DFT results

At the DFT (r2SCAN) level, a Zn atom (neighbours O at 1.92, 1.94, 2.00 and 2.03 Å; nearest metal Zn at 3.05 Å) in amorphous In-Ga-Zn oxide (In:Ga:Zn = 5:1:6) (defect-free, quenched sample 5) (remark: not checked against measurements; a learned potential made the glass) shows an initial-state chemical shift of the Zn 1s binding energy from its mean in the defect-free film of -0.37 eV. At the HSE06//r2SCAN+rVV10 level, the removal of one surface atom as SrCl2(g) on initially clean SrO-terminated tetragonal SrTiO₃(001) slab with 9.9 HCl per square nanometre adsorbed (1.21 nm² supercell) (remark: not checked against measurements; a rebuilt layer, which a real surface needn't reach; an upper bound) shows a ΔE_removal at the most favorable site found, with any ligands drawn from the surface of 3.00 eV. According to DFT (r2SCAN), an O atom (bonded to 2 In, 1 Ga and 1 Zn; 3.70 Å from the defect) at interstitial H (charge +1; as a hydroxyl; nearest metals Zn at 2.5 Å, In at 2.6 Å, In at 2.7 Å, Zn at 2.9 Å and In at 3.1 Å) in amorphous In-Ga-Zn oxide (In:Ga:Zn = 2:1:2) (remark: such values missed their lab check; a learned potential made the glass) has a ¹⁷O QCC (C_Q) of -2.40 MHz and an electric field gradient asymmetry parameter of 0.44. At the DFT (r2SCAN) level, an extra N atom in amorphous TaC (in one cell, at the most stable site, with nearby atoms Ta 2.09, Ta 2.10, Ta 2.21, Ta 2.23, Ta 2.45 Å away) (remark: a most stable site has a host atom moved to another place, and a lower one may have been missed; a learned potential made the glass) shows a partial charge on nitrogen from Bader analysis of -1.61 e, an approximate volume change per added N atom of 1.9 Å³ and a maximum host-atom displacement d_max (found for carbon) of 2.02 Å. According to r2SCAN+rVV10, a surface Si atom (bonded to F, and to 2 F and N of the adsorbate; 0.4 Å below the adsorbate-free surface's top heavy atom) beside reacted NF3 (split into N (on Si) and 3 × F (on Si)) on Si(100)-(2×1) with the dangling bond of every dimer atom saturated by one F (θ = 0.85 nm⁻²) (remark: other products may be lower) has a bond distance R(Si–F) of 1.58 Å, a minimum Si–F bond distance to the adsorbed species of 1.56 Å, a longest surface–adsorbate Si–F bond of 1.58 Å and a bond length between surface Si and adsorbate N of 1.71 Å. According to BEEF-vdW on rev-vdW-DF2 geometries, an ordered monolayer of C6H6O (R-OH → RO* + H*, R = phenyl, H* on a surface anion) on adsorbate-free RuO₂(110) (5.1 molecules/nm², 2 per cell) (remark: not checked against measurements; r2SCAN+rVV10's magnetism here may be an artefact) has a work function of the bare surface of 5.78 eV. According to LAK ΔSCF on r2SCAN geometries, a Zn atom (with a share of the trapped electrons; neighbours O at 1.95, 2.10 and 2.12 Å; nearest metal Zn at 2.51 Å; 2.79 Å from the defect) at interstitial H (charge -1; as a hydroxyl; nearest metals Zn at 2.4 Å, Zn at 2.4 Å, Zn at 2.5 Å, Ga at 2.6 Å and Zn at 2.8 Å) in Ga-Zn-O in the amorphous phase (Ga:Zn at. ratio 1:5) (remark: not checked against measurements; a learned potential made the glass; metals trap two of the electrons, and in HSE06 such forms are almost never as stable as charge +1; without the cell's charged background, about 0.2 eV higher per unit of positive charge) has a ΔBE(Zn 2p) relative to the Zn mean in the defect-free film of -0.01 eV. According to DFT (r2SCAN), Ga on Ge's site next to N on Ge's site in diamond-cubic Ge in Fd-3m (at the measured lattice, charge 0, C3v symmetry, atom: the defect's N, with 3 Ge and 1 Ga as neighbours) has a largest eigenvalue of the on-site force-constant matrix (all other atoms held fixed) of 8.28 eV/Å², an on-site force constant along the intermediate principal axis (all other atoms fixed) of 8.24 eV/Å² and a minimum principal value of the onsite force-constant tensor Φii (all other atoms clamped) of 7.57 eV/Å². At the ωB97X-D3(BJ) level, the protolysis transition state (MoI₄ + HN(CH₃)₂ → Mo(N(CH₃)₂)I3 + HI, gas phase) (on the triplet surface) shows a magnitude of ν_imag of 821 cm⁻¹, a Hirshfeld fragment charge (first reactant) of -0.15 e and a net spin population on the first reactant fragment of 1.94. At the HSE06 (partly with r2SCAN force constants) + T-matrix and Boltzmann transport level, Ge on In's site in ZnInGaO4 in R3m (ordered model, charge +1, no free-carrier scattering, 1e20 defects/cm³) (remark: the same calculation in r2SCAN missed its lab check on dopants that give free carriers; the defect's scattering is probably a little low; the real, disordered material conducts heat much less well) shows a lattice contribution to the thermal conductivity in the c direction at 300 K of 16.8 W/m-K. At the optB88-vdW//rev-vdW-DF2 level, H₂O₂ on EtCp-precovered Rh(111) (1.9 EtCp/nm²) (supercell area of 1.57 nm²) (remark: the same calculation in rev-vdW-DF2 missed its lab check on clean surfaces) shows an adsorption energy ΔE_ads (exothermic negative) of -0.71 eV. At the LAK on r2SCAN geometries level, a Ga atom (bonded to 4 O; 3.45 Å from the defect) at interstitial H (charge -1; as a hydroxyl; nearest metals Ga at 2.4 Å, Ga at 2.6 Å, In at 2.6 Å, Ga at 2.7 Å and In at 3.0 Å) in amorphous In-Ga oxide (In:Ga = 1:2) (remark: such values missed their lab check; a learned potential made the glass; metals trap two of the electrons, and in HSE06 such forms are almost never as stable as charge +1) shows a C_Q(⁷¹Ga) of -21.2 MHz.